r2SCAN+rVV10 gives the reaction H* + H* → H2(g) (recombinative desorption) at facing atoms of two dimer rows (Ge-H and Ge-H) on H-terminated Ge(001)-(2×1) (2.56 nm² cell) (remark: not checked against measurements) a reaction energy to the separated products of 1.68 eV, an E_rxn, adsorbed final state, no desorption of 1.64 eV and an energy of desorption of the gaseous product of 0.04 eV.

optB88-vdW//rev-vdW-DF2 predicts that the reaction Ni(tmeda)Cl2* → Ni(CH3N(CH2)CH2CH2N(CH3)CH3)Cl2* + H* on Al-terminated NiAl(100) (tmeda: tetramethylethylenediamine) (remark: this method puts whole depositions too far uphill) has an energy of reaction with all species adsorbed separately of -0.90 eV.

RPBE//rev-vdW-DF2 gives the reaction SiCl2I* → SiClI* + Cl* on Si-terminated Mo5Si3(110) (remark: not checked against measurements) an energy of reaction with all species adsorbed separately of -1.27 eV.

HSE06-D3(BJ)//r2SCAN+rVV10 gives the reaction C(CH3)3* → H* + CH2C(CH3)2(g) (β-hydride elimination; the group's β H atom goes to the In atom that bore the alkyl) at two bonded surface atoms (In-C(CH3)3 and bare P) on otherwise clean InP(111)A-2×2 (1.80 nm² cell) (remark: not checked against measurements) a reaction energy to the separated products of 1.33 eV, an E_rxn, adsorbed final state, no desorption of 0.54 eV and an energy of desorption of the gaseous product of 0.79 eV.